Formula, Case, Method, Remark, Electric quadrupole coupling constant C_Q of the O-17 nucleus [MHz]
amorphous InGaZnO4 of low density (5.53 g/cm³), "O atom (bonded to 1 In, 1 Ga and 2 Zn at 1.91 to 2.23 Å), defect-free, quenched sample 4", r2SCAN with semicore states, such values missed their lab check; a learned potential made the glass, 1.78